## stannite CdCu2SiTe4 (I-42m)
HSEsol results
calculated Eg^dir: 1.34 eV
calculated band gap with SOC: 1.10 eV
ρ: 5.93 g/cm3
ΔE vs. competing phases: -13 meV/atom
experimental value: density = 5.86 g/cm³ (stannite, 300 K, X-ray)